Calculated properties

Within r2SCAN+rVV10 shifted to the HSE06 gap, CsK2Au3P2 (space group R-3m, No. 166) is found to have a theoretical onset–gap separation (E_onset − E_gap) of 0.04 eV, an optical absorption edge at 10 μm⁻¹ (direct transitions only) of 2.17 eV, a direct absorption coefficient at 589 nm of 7.4 per μm and an ideal solar cell efficiency η (thickness L = 0.5 μm, direct absorption) of 28.1 %.

Within r²SCAN, ThNi2Al3 (space group P6/mmm) is found to have a compression modulus of 132 GPa.

La2Au12Si7 (space group P-3, No. 147) was studied in r²SCAN, where its mean Bader atomic volume of lanthanum equals 21.2 Å³, its mean Bader atomic volume of gold equals 21.2 Å³ and its mean Bader atomic volume of silicon equals 13.1 Å³.

Within r²SCAN, Ga5P3Te2S (space group Pmm2) is found to have a Ga 4s PDOS per atom integrated over occupied states of 1.1, a gallium 4s band centre (filled states only, valence band top at zero) of -7.40 eV, a Ga 4p PDOS per atom integrated over occupied states of 1.8, a P 3p PDOS per atom integrated over occupied states of 3.7, a phosphorus 3p band centre (filled states only, valence band top at zero) of -3.50 eV and a Te 5s PDOS per atom integrated over occupied states of 1.7.

Within r²SCAN, RhPd7Pt4 (space group P-3m1, No. 164) is found to have a theoretical band-gap energy (incl. SOC) of 0.00 eV.

SrAu6Sn2 (space group P4/mmm, No. 123) was studied in r²SCAN, where its Au 5d PDOS per atom integrated over occupied states equals 9.7, its occupied Au 5d band centre relative to EF equals -4.50 eV, its Sn 5s PDOS per atom integrated over occupied states equals 1.5, its occupied Sn 5s band centre relative to EF equals -8.09 eV, its Sn 5p PDOS per atom integrated over occupied states equals 3.2 and its occupied Sn 5p band centre relative to EF equals -3.49 eV.

Na3Ba2NpO6 (space group C2/m) was studied in r²SCAN, where its theoretical minimum direct band gap equals 1.18 eV and its theoretical band-gap energy (incl. SOC) equals 0.94 eV.

Within r2SCAN+rVV10, K3CeU2Se6 (space group C2/m, No. 12) is found to have a theoretical minimum direct band gap of 0.29 eV and a theoretical band-gap energy (incl. SOC) of 0.16 eV.

K3UPu2S6 (space group C2/m, No. 12) was studied in r2SCAN+rVV10, where its me* (DOS) equals 5.6 m_e, its effective conduction band density of states (300 K) equals 3.3e+20 per cm³, its ΔE to next CB (same spin) equals 0.05 eV, its separation between Ec↑ and Ec↓ equals 0.79 eV, its mh equals 3.8 m_e and its hole density-of-states effective mass equals 7.2 m_e.

Within r²SCAN, SmNiZn (space group P-62m, No. 189) is found to have a V/N of 18 Å³ per atom.

Within r²SCAN, Ti2Mo4Sn3C3 (space group C2/c) is found to have a N(EF) with SOC of 0.60 per eV per atom.

Within r2SCAN+rVV10, RbHgTe (space group Imm2, No. 44) is found to have a ρλ along the worst axis of 949 ×10⁻¹⁶ Ω m².

TlNiNpSe3 (space group P21/m, No. 11) was studied in r2SCAN+rVV10, where its ΔHf equals -1.0 eV per atom.

Within r²SCAN, Ti2Co2Ni (space group Cmcm) is found to have a density of electronic states at εF of 0.57 per eV per atom.

Ag2Cu2TeO6 (space group C2/m, No. 12) was studied in r²SCAN, where its formation energy relative to the convex hull equals 11 meV/atom, its cohesion energy equals 3.70 eV per atom, its calculated density equals 6.23 g/cm3 and its energy of formation including the spin-orbit interaction equals -0.703 eV per atom.

Within r2SCAN+rVV10, K2NaIn3I6 (space group C2/m, No. 12) is found to have a formation energy relative to the convex hull of 48 meV/atom, a cohesion energy of 2.66 eV per atom, a calculated density of 4.12 g/cm3 and an energy of formation including the spin-orbit interaction of -1.007 eV per atom.

Within r²SCAN, the 119Sn Mössbauer spectrum of Hf5ZnSn3 (space group P63/mcm) is found to have a Sn IS vs. CaSnO3 or SnO2 of 1.61 mm/s, a tin quadrupole splitting Δ of -0.64 mm/s, a principal EFG component Vzz at the Sn site of 6.79 ×10²¹ V/m² and a (Vxx − Vyy)/Vzz at the Sn site of 0.95.

Within r²SCAN, NbFeP (space group Pnma) is found to have an unscreened Drude plasma energy of 1.82 eV, a minimum Drude plasma frequency over polarization directions of 1.56 eV, a lowest plasmon energy ħω_pl of 23.16 eV, a percentage of solar radiation absorbed by an opaque slab of 42 %, a daylight transmission at 10 nm thickness of 16 % and a width of the hyperbolic frequency range of 0.00 eV.

Li2Nb4O11 (space group C2/m) was studied in r2SCAN+rVV10, where its effective electron mass in the b direction equals 0.70 m_e and its electron m* at 18° relative to the a–b plane normal equals 1.9 m_e.

C16H26FeSe2Si2 (space group P-1) was studied in r2SCAN+rVV10 shifted to the HSE06 gap, where its real part of the refractive index at 589 nm with the electric field 34° off the a axis equals 1.68, its principal refractive index at 589 nm (50° from b) equals 1.74 and its index of refraction at 589 nm for light polarized 13° from the c-axis equals 1.83.

CsScP2Se3S4 (space group C2, No. 5) was studied in r2SCAN+rVV10, where its me* (DOS) equals 0.97 m_e, its effective conduction band density of states (300 K) equals 2.4e+19 per cm³, its energy separation between the two lowest conduction bands equals 0.42 eV, its mh equals 2.8 m_e, its hole density-of-states effective mass equals 3.2 m_e and its valence band effective density of states Nv at room temperature equals 1.4e+20 per cm³.

Within r²SCAN, Hf3ZrRu4 (space group Pmmm, No. 47) is found to have an elastic constant C11 of 394 GPa, an elastic constant C12 of 108 GPa, an elastic constant C13 of 109 GPa, an elastic constant C22 of 335 GPa, an elastic constant C23 of 170 GPa and an elastic constant C33 of 334 GPa.

Sc2Mg2Hf (space group I4/mmm, No. 139) was studied in r²SCAN, where its shear modulus μ equals 38.0 GPa, its elastic modulus equals 93.4 GPa, its Poisson's ratio ν equals 0.23, its calculated density equals 4.55 g/cm3, its bulk modulus B equals 57.4 GPa and its universal anisotropy equals 2.1.

YAgOTe (space group P4/nmm, No. 129) was studied in r²SCAN, where its electron mass m* in the basal (ab) plane equals 0.69 m_e and its electron effective mass along c equals 0.48 m_e.

Ag6SnBi (space group Pmm2, No. 25) was studied in r²SCAN, where its theoretical band-gap energy (incl. SOC) equals 0.00 eV.

Within r²SCAN, Pd3AuSn2 (space group P-3m1, No. 164) is found to have a ΔHf of -0.4 eV per atom.

Within r²SCAN, Sr2In3Ge (space group Cm, No. 8) is found to have an elastic constant C44 of 31.7 GPa, an elastic constant C55 of 21.9 GPa, an elastic constant C66 of 19.6 GPa, an elastic constant C15 of -8.7 GPa, an elastic constant C25 of 9.3 GPa and an elastic constant C35 of -2.3 GPa.

Within r²SCAN, La2RuIr3Si4 (space group P-4m2, No. 115) is found to have a reflectivity (450 nm) of 47 %, a reflectivity (550 nm) of 47 %, a reflectivity (633 nm) of 50 % and a reflectivity (650 nm) of 51 %.

Within r²SCAN, La2IrCuGe4 (space group Amm2, No. 38) (remark: metallic, and in good metals electrons carry most of the heat) is found to have a bulk-to-shear modulus ratio of 2.08, a vl of 4.42 km s⁻¹, a speed of sound (transverse waves) of 2.39 km s⁻¹, an average elastic wave velocity vm of 2.67 km s⁻¹, a θ_Debye of 291 K and a minimum lattice contribution to the thermal conductivity of 0.68 W m-1 K-1.

Ca2MgPt2Al3 (space group Cm, No. 8) was studied in r²SCAN, where its first-neighbor distance r(Pt–Al) equals 2.53 Å, its first-neighbor distance r(Mg–Pt) equals 2.67 Å and its first-neighbor distance r(Ca–Pt) equals 2.85 Å.

Within r²SCAN, WNi8Pt3 (space group Pm, No. 6) is found to have a W 5d partial density of states at the Fermi level per eV per W atom of 0.78, a Ni 3d partial density of states at the Fermi level per eV per Ni atom of 0.94 and a Pt 5d partial density of states at the Fermi level per eV per Pt atom of 0.44.

Within r²SCAN, Sc2IrCu (space group P4/mmm, No. 123) is found to have a Bader partial charge averaged over Sc sites of 1.58 e, a Bader partial charge averaged over Ir sites of -1.87 e and a Bader partial charge averaged over Cu sites of -1.29 e.